Compound  Space group  Theory  Result
Cs<sub>3</sub>CdBr<sub>5</sub>  I4/mcm  r2SCAN+rVV10  m<sub>h</sub> (∥ ab) 3.7 m_e; c-axis hole effective mass 19 m_e
NaTlO  Pmmn  r2SCAN+rVV10  c-axis hole effective mass 0.45 m_e; hole effective mass along [010] 0.75 m_e; hole effective mass along the a axis 2.5 m_e
BiSiTe<sub>3</sub>  R-3  r2SCAN+rVV10  m<sub>h</sub> (∥ ab) 0.87 m_e; c-axis hole effective mass 0.38 m_e
C8H19AlCl2N2  P2_1  r2SCAN+rVV10  hole effective mass along [010] 9.6 m_e; m*<sub>h</sub> (∥ [10−1]) 11 m_e; hole mass along an axis tilted 20° from [101] 28 m_e
AgAuHF<sub>6</sub>  P1  DFT-r2SCAN  hole mass along an axis tilted 17° from [101] 4.2 m_e; hole mass along an axis tilted 8° from [11−1] 8.9 m_e; hole mass along an axis tilted 25° from [1−10] 22 m_e
K<sub>3</sub>HgF<sub>6</sub>  P2<sub>1</sub>/c  DFT-r2SCAN  hole effective mass along [010] 4.7 m_e; hole effective mass along the a axis 5.9 m_e
Cu$_{2}$CeLi$_{2}$S$_{4}$  C2/m  DFT-r2SCAN  hole effective mass along [010] 0.53 m_e; hole eff. mass (12° from ab-plane normal) 14 m_e; valence-band hole effective mass at an angle of 12° to a 40 m_e
CsPaOS2  P2_1/m  r2SCAN+rVV10  hole eff. mass (4° from ab-plane normal) 2.2 m_e; hole effective mass along [010] 2.5 m_e; valence-band hole effective mass at an angle of 4° to a 12 m_e
Cs<sub>2</sub>K<sub>3</sub>PuO<sub>6</sub>  C2/m  DFT-r2SCAN  hole effective mass along [010] 4.6 m_e; hole effective mass at 9 degrees from the direction perpendicular to the bc plane 6.3 m_e; effective mass of holes at 9° to the c-axis 17 m_e
UAg$_{2}$LiCl$_{8}$  P2/m  r2SCAN+rVV10  hole mass along an axis tilted 13° from [101] 5.5 m_e; hole effective mass along [010] 7.2 m_e; hole mass along an axis tilted 10° from [10−1] 32 m_e
AsSe  P2<sub>1</sub>2<sub>1</sub>2<sub>1</sub>  r2SCAN+rVV10  c-axis hole effective mass 0.97 m_e; hole effective mass along [010] 1.4 m_e; hole effective mass along the a axis 1.9 m_e
CsNaPdSb<sub>2</sub>  Cmcm  r2SCAN+rVV10  c-axis hole effective mass 0.35 m_e; hole effective mass along [010] 1.6 m_e; hole effective mass along the a axis 2.5 m_e
RbTlCaBr<sub>6</sub>  P-31c  r2SCAN+rVV10  m<sub>h</sub> (∥ ab) 8.8 m_e; c-axis hole effective mass 9.1 m_e
K<sub>2</sub>HgZn<sub>2</sub>Se<sub>4</sub>  C2/m  r2SCAN+rVV10  hole effective mass along [010] 0.39 m_e; c-axis hole effective mass 0.79 m_e; m<sub>h</sub>* normal to the bc plane 14 m_e
Na<sub>2</sub>SrMg(PO<sub>4</sub>)<sub>2</sub>  C2/c  DFT-r2SCAN  m*<sub>h</sub> (∥ [101]) 3.5 m_e; hole effective mass along [010] 6.7 m_e; hole mass along an axis tilted 21° from [10−1] 23 m_e
Tl<sub>4</sub>AtBr<sub>3</sub>  Cmmm  r2SCAN+rVV10  c-axis hole effective mass 0.28 m_e; hole effective mass along the a axis 0.34 m_e; hole effective mass along [010] 0.70 m_e
Bi<sub>4</sub>Ru<sub>2</sub>O<sub>11</sub>  P-1  DFT-r2SCAN  hole eff. mass (4° from ab-plane normal) 1.7 m_e; valence-band hole effective mass at an angle of 9° to a 5.3 m_e; hole effective mass m<sub>h</sub>* at 8° from [010] 6.7 m_e
FrMnAtO<sub>6</sub>  P312  r2SCAN+U  m<sub>h</sub> (∥ ab) 21 m_e
Mg<sub>7</sub>(HPO<sub>4</sub>)<sub>4</sub>(PO<sub>4</sub>)<sub>2</sub>  P-1  DFT-r2SCAN  hole effective mass at 19 degrees from the direction perpendicular to the bc plane 3.4 m_e; effective mass of holes at 9° to the c-axis 11 m_e
NiSnSbO6  C2/c  r2SCAN+U  hole eff. mass (13° from ab-plane normal) 1.7 m_e; valence-band hole effective mass at an angle of 13° to a 5.0 m_e; hole effective mass along [010] 15 m_e
RbHgSbCl<sub>6</sub>  P312  r2SCAN+rVV10  m<sub>h</sub> (∥ ab) 18 m_e; c-axis hole effective mass 6.5 m_e
K<sub>3</sub>WO(SH)S<sub>3</sub>  Pmn2<sub>1</sub>  r2SCAN+rVV10  hole effective mass along the a axis 3.6 m_e; c-axis hole effective mass 5.8 m_e; hole effective mass along [010] 13 m_e
Rb<sub>2</sub>KNaI<sub>4</sub>  P2/m  r2SCAN+rVV10  hole eff. mass (6° from ab-plane normal) 2.5 m_e; hole effective mass along [010] 2.5 m_e; valence-band hole effective mass at an angle of 6° to a 2.5 m_e
Li<sub>3</sub>Co(CO<sub>3</sub>)(PO<sub>4</sub>)  P2<sub>1</sub>/m  r2SCAN+U  hole mass along an axis tilted 21° from [10−1] 30 m_e
Fr2PtF6  P-3m1  DFT-r2SCAN  m<sub>h</sub> (∥ ab) 27 m_e; c-axis hole effective mass 14 m_e
Sc<sub>4</sub>O<sub>4</sub>S<sub>3</sub>  Amm2  DFT-r2SCAN  hole effective mass along [010] 0.35 m_e; hole effective mass along the a axis 1.1 m_e; c-axis hole effective mass 2.3 m_e
MgSi<sub>2</sub>B<sub>12</sub>  Pnma  DFT-r2SCAN  hole effective mass along [010] 0.79 m_e; hole effective mass along the a axis 1.7 m_e; c-axis hole effective mass 7.0 m_e
LiTl<sub>3</sub>Cl<sub>6</sub>  P2<sub>1</sub>/c  r2SCAN+rVV10  hole eff. mass (2° from ab-plane normal) 1.3 m_e; hole effective mass along [010] 1.6 m_e; valence-band hole effective mass at an angle of 2° to a 4.3 m_e
LaSmNI<sub>2</sub>Br  C2/m  r2SCAN+rVV10  hole effective mass along [010] 0.83 m_e; effective mass of holes at 3° to the c-axis 11 m_e
NH<sub>4</sub>CuWSe<sub>4</sub>  P1  r2SCAN+rVV10  valence-band hole effective mass at an angle of 15° to a 0.71 m_e; hole mass along an axis tilted 20° from [01−1] 2.2 m_e; hole mass along an axis tilted 14° from [1−1−1] 8.2 m_e
Y(TeO<sub>3</sub>)F  P2<sub>1</sub>/m  DFT-r2SCAN  hole effective mass along the a axis 0.89 m_e; effective mass of holes along c* 4.9 m_e; hole effective mass along [010] 21 m_e
AgPuMo<sub>2</sub>O<sub>8</sub>  I-4  DFT-r2SCAN  m<sub>h</sub> (∥ ab) 27 m_e